Simulation summary

| crystal | system | functional | remark | result |
|---|---|---|---|---|
| gas-phase reaction As(NHMe)3 → As(NHMe)2 + NHMe | - | PBE0-D3(BJ) | not checked against measurements | ΔH_diss(298 K) of the bond 259.0 kJ mol⁻¹; reaction entropy ΔSr (298 K, 1 bar) 188 J/(mol K) |
| gas-phase reaction MoEt5 → MoEt4 + Et | - | PBE0-D3(BJ) | - | ΔH_diss(298 K) of the bond 106.6 kJ mol⁻¹; reaction entropy ΔSr (298 K, 1 bar) 228 J/(mol K) |
| gas-phase reaction AlF3(CO) → AlF3 + CO | - | ωB97M-V//PBE0-D3(BJ) | this method missed its lab check | ΔH_diss(298 K) of the bond 56.7 kJ mol⁻¹; Gibbs free energy of reaction at 298 K and 1 bar 18 kJ mol⁻¹; Gibbs free energy of reaction at 500 K and 1 bar -10 kJ mol⁻¹; Gibbs free energy of reaction at 700 K and 1 bar -37 kJ mol⁻¹ |
| gas-phase reaction ZrEt → Zr + Et | - | r2SCAN-D4//PBE0-D3(BJ) | not checked against measurements; a ground state's spin is unsure; spin-orbit coupling is treated only roughly | ΔH_diss(298 K) of the bond 227.1 kJ mol⁻¹ |
| gas-phase reaction ZrCl3(OSiMe3) → ZrCl3 + OSiMe3 | - | ωB97M-V//PBE0-D3(BJ) | not checked against measurements | ΔH_diss(298 K) of the bond 556.4 kJ mol⁻¹; Gibbs free energy of reaction at 298 K and 1 bar 503 kJ mol⁻¹; Gibbs free energy of reaction at 500 K and 1 bar 465 kJ mol⁻¹; Gibbs free energy of reaction at 700 K and 1 bar 427 kJ mol⁻¹ |
| the gas-phase reaction TiF3Cl → TiF2Cl + F | - | CCSD(T)//PBE0-D3(BJ) | - | ΔH_diss(298 K) of the bond 541.1 kJ mol⁻¹ |
| gas-phase reaction MgF → Mg + F | - | ωB97M(2)//PBE0-D3(BJ) | not checked against measurements | ΔH_diss(298 K) of the bond 428.8 kJ mol⁻¹ |
| gas-phase reaction Ge(SiH3)4 → Ge(SiH3)3 + SiH3 | - | CCSD(T)//PBE0-D3(BJ) | - | ΔH_diss(298 K) of the bond 291.2 kJ mol⁻¹ |
| gas-phase reaction Si(NHtBu)(NMe2)3 → Si(NMe2)3 + NHtBu | - | r2SCAN-D4//PBE0-D3(BJ) | not checked against measurements | ΔH_diss(298 K) of the bond 399.6 kJ mol⁻¹ |
| gas-phase reaction Se(tBu)Cl → SeCl + tBu | - | r2SCAN-D4//PBE0-D3(BJ) | - | ΔH_diss(298 K) of the bond 224.5 kJ mol⁻¹ |
| gas-phase reaction SiCl3(Me-amd) → SiCl2(Me-amd) + Cl | Me-amd: N,N'-dimethylacetamidinato | ωB97M-V//PBE0-D3(BJ) | - | ΔH_diss(298 K) of the bond 458.8 kJ mol⁻¹; Gibbs free energy of reaction at 298 K and 1 bar 413 kJ mol⁻¹; Gibbs free energy of reaction at 500 K and 1 bar 382 kJ mol⁻¹; Gibbs free energy of reaction at 700 K and 1 bar 351 kJ mol⁻¹ |
| gas-phase reaction InMe2(Me-amd) → InMe(Me-amd) + Me | Me-amd: N,N'-dimethylacetamidinato | ωB97M(2)//PBE0-D3(BJ) | not checked against measurements | ΔH_diss(298 K) of the bond 277.0 kJ mol⁻¹ |
| gas-phase reaction BCl2(NEt2) → BCl2 + NEt2 | - | ωB97M-V//PBE0-D3(BJ) | not checked against measurements | ΔH_diss(298 K) of the bond 527.6 kJ mol⁻¹; Gibbs free energy of reaction at 298 K and 1 bar 468 kJ mol⁻¹; Gibbs free energy of reaction at 500 K and 1 bar 427 kJ mol⁻¹; Gibbs free energy of reaction at 700 K and 1 bar 387 kJ mol⁻¹ |
| gas-phase reaction Ca(dmae)2 → Ca(dmae) + dmae | dmae: 2-dimethylaminoethoxo | PBE0-D3(BJ) | not checked against measurements | ΔH_diss(298 K) of the bond 427.2 kJ mol⁻¹; reaction entropy ΔSr (298 K, 1 bar) 201 J/(mol K) |
| gas-phase reaction SeMe(nPr) → SeMe + nPr | - | PBE0-D3(BJ) | - | ΔH_diss(298 K) of the bond 251.8 kJ mol⁻¹; reaction entropy ΔSr (298 K, 1 bar) 174 J/(mol K) |
| gas-phase reaction SbMe2(NEt2) → SbMe2 + NEt2 | - | PBE0-D3(BJ) | not checked against measurements | ΔH_diss(298 K) of the bond 204.2 kJ mol⁻¹; reaction entropy ΔSr (298 K, 1 bar) 184 J/(mol K) |